DFT results

crystal & system & functional & remark & total electron impact ionisation cross-section at 8 eV [Å²] & total electron impact ionisation cross-section at 10 eV [Å²] & total electron impact ionisation cross-section at 12 eV [Å²] & total electron impact ionisation cross-section at 15 eV [Å²] & total electron impact ionisation cross-section at 20 eV [Å²] & total electron impact ionisation cross-section at 30 eV [Å²] \\
\hline
gaseous RhCp(chd) & name: (1,3-cyclohexadiene)(cyclopentadienyl)rhodium & binary-encounter-Bethe (BEB) theory on Hartree-Fock orbitals with an ωB97M-V threshold & not checked against measurements; Hartree-Fock's electronic state may differ from DFT's & 0.211 & 1.07 & 2.45 & 5.37 & 11.5 & 20.6 \\
gaseous Ir(acac)(C4H6) & name: (acetylacetonato)(butadiene)iridium & binary-encounter-Bethe (BEB) theory on Hartree-Fock orbitals with an ωB97M-V threshold & not checked against measurements; Hartree-Fock's electronic state may differ from DFT's & 0.187 & 0.859 & 2.35 & 4.97 & 10.8 & 19.9 \\
gaseous IrCp(PF3) & name: (cyclopentadienyl)(trifluorophosphine)iridium & binary-encounter-Bethe (BEB) theory on Hartree-Fock orbitals with an ωB97M-V threshold & not checked against measurements; Hartree-Fock's electronic state may differ from DFT's; a ground state's spin is unsure & 0.114 & 0.674 & 1.60 & 3.39 & 6.92 & 13.2 \\
gaseous Mo(CO)4(CNMe) & name: tetracarbonyl(methyl isocyanide)molybdenum & binary-encounter-Bethe (BEB) theory on Hartree-Fock orbitals with an ωB97M-V threshold & not checked against measurements; Hartree-Fock's electronic state may differ from DFT's & 0.295 & 1.51 & 2.64 & 4.09 & 7.63 & 14.3 \\
gaseous B(NMe2)2 & name: bis(dimethylamido)boron & binary-encounter-Bethe (BEB) theory on Hartree-Fock orbitals with an ωB97M-V threshold & not checked against measurements & 0.295 & 0.699 & 1.37 & 2.59 & 6.05 & 11.5 \\
gaseous GeH2(NMe2) & name: (dimethylamido)dihydridogermanium & binary-encounter-Bethe (BEB) theory on Hartree-Fock orbitals with an ωB97M-V threshold & not checked against measurements & 0.121 & 0.510 & 1.01 & 2.20 & 4.78 & 8.60 \\
gaseous Ca(O2CH) & name: (formato)calcium & binary-encounter-Bethe (BEB) theory on Hartree-Fock orbitals with an ωB97M-V threshold & not checked against measurements & 1.80 & 2.77 & 3.39 & 4.25 & 5.47 & 7.11 \\
gaseous SiMe2F & name: fluorodimethylsilicon & binary-encounter-Bethe (BEB) theory on Hartree-Fock orbitals with an ωB97M-V threshold & not checked against measurements & 0.0318 & 0.338 & 0.615 & 1.18 & 3.16 & 6.29 \\
gaseous La(iPr-fmd)2 & name: bis(N,N'-diisopropylformamidinato)lanthanum & binary-encounter-Bethe (BEB) theory on Hartree-Fock orbitals with an ωB97M-V threshold & not checked against measurements; Hartree-Fock's electronic state may differ from DFT's & 3.81 & 5.19 & 6.57 & 10.2 & 19.6 & 33.9 \\
gaseous ZrEt & name: ethylzirconium & binary-encounter-Bethe (BEB) theory on Hartree-Fock orbitals with an ωB97M-V threshold & not checked against measurements; Hartree-Fock's electronic state may differ from DFT's; a ground state's spin is unsure & 1.06 & 2.31 & 3.58 & 5.20 & 7.68 & 10.5 \\
gaseous TiCl(NH2)2 & name: diamidochlorotitanium & binary-encounter-Bethe (BEB) theory on Hartree-Fock orbitals with an ωB97M-V threshold & not checked against measurements; Hartree-Fock's electronic state may differ from DFT's & 0.0473 & 0.283 & 0.638 & 2.09 & 4.77 & 8.32 \\
gaseous Mo(O)Me & name: methyloxomolybdenum & binary-encounter-Bethe (BEB) theory on Hartree-Fock orbitals with an ωB97M-V threshold & not checked against measurements; Hartree-Fock's electronic state may differ from DFT's & 0.0375 & 0.295 & 0.694 & 1.61 & 3.67 & 6.39 \\
gaseous Rh(acac)(cod) & name: (acetylacetonato)(1,5-cyclooctadiene)rhodium & binary-encounter-Bethe (BEB) theory on Hartree-Fock orbitals with an ωB97M-V threshold & not checked against measurements; Hartree-Fock's electronic state may differ from DFT's & 0.222 & 0.808 & 2.33 & 5.65 & 13.4 & 25.4 \\
gaseous WO(NMe2) & name: (dimethylamido)oxotungsten & binary-encounter-Bethe (BEB) theory on Hartree-Fock orbitals with an ωB97M-V threshold & not checked against measurements; Hartree-Fock's electronic state may differ from DFT's & 0.0474 & 0.514 & 1.13 & 2.39 & 5.16 & 9.29 \\
gaseous SiBr(NMe2)2 & name: bromobis(dimethylamido)silicon & binary-encounter-Bethe (BEB) theory on Hartree-Fock orbitals with an ωB97M-V threshold & not checked against measurements & 0.155 & 0.514 & 1.43 & 3.54 & 8.29 & 15.3 \\
gaseous TiCp(NMe2)3 & name: (cyclopentadienyl)tris(dimethylamido)titanium & binary-encounter-Bethe (BEB) theory on Hartree-Fock orbitals with an ωB97M-V threshold & not checked against measurements; Hartree-Fock's electronic state may differ from DFT's & 0.242 & 1.14 & 2.74 & 5.80 & 13.4 & 25.2 \\
gaseous InMe(OSiH3) & name: methyl(siloxo)indium & binary-encounter-Bethe (BEB) theory on Hartree-Fock orbitals with an ωB97M-V threshold & not checked against measurements & 0.0177 & 0.298 & 0.718 & 1.97 & 4.70 & 8.46 \\
gaseous IrCp(CO)(PF3) & name: carbonyl(cyclopentadienyl)(trifluorophosphine)iridium & binary-encounter-Bethe (BEB) theory on Hartree-Fock orbitals with an ωB97M-V threshold & not checked against measurements; Hartree-Fock's electronic state may differ from DFT's & 0.0448 & 0.495 & 1.34 & 3.10 & 6.74 & 13.7 \\
gaseous TiEtCl2 & name: dichloro(ethyl)titanium & binary-encounter-Bethe (BEB) theory on Hartree-Fock orbitals with an ωB97M-V threshold & not checked against measurements; Hartree-Fock's electronic state may differ from DFT's & 0.00517 & 0.202 & 0.467 & 2.01 & 5.49 & 10.2 \\
gaseous Ru(CO)3(tBu-dad) & name: tricarbonyl(1,4-di-tert-butyl-1,4-diazabutadiene)ruthenium & binary-encounter-Bethe (BEB) theory on Hartree-Fock orbitals with an ωB97M-V threshold & not checked against measurements; Hartree-Fock's electronic state may differ from DFT's & 0.327 & 0.915 & 1.78 & 4.41 & 11.9 & 24.9 \\
gaseous Pd(allyl)(NH2) & name: (allyl)(amido)palladium & binary-encounter-Bethe (BEB) theory on Hartree-Fock orbitals with an ωB97M-V threshold & not checked against measurements; Hartree-Fock's electronic state may differ from DFT's & 0.0243 & 0.492 & 1.13 & 2.68 & 5.70 & 10.2 \\
gaseous Ta(NMe2)5 & name: pentakis(dimethylamido)tantalum (PDMAT) & binary-encounter-Bethe (BEB) theory on Hartree-Fock orbitals with an ωB97M-V threshold & not checked against measurements; Hartree-Fock's electronic state may differ from DFT's & 0.203 & 1.05 & 2.61 & 6.00 & 14.9 & 28.7 \\
gaseous Y(OH) & name: hydroxoyttrium & binary-encounter-Bethe (BEB) theory on Hartree-Fock orbitals with an ωB97M-V threshold & not checked against measurements; Hartree-Fock's electronic state may differ from DFT's & 1.53 & 2.95 & 3.97 & 5.09 & 6.39 & 7.51 \\
gaseous InMe(SiH3) & name: methyl(silyl)indium & binary-encounter-Bethe (BEB) theory on Hartree-Fock orbitals with an ωB97M-V threshold & not checked against measurements & 0.296 & 0.876 & 1.62 & 3.14 & 5.97 & 9.45 \\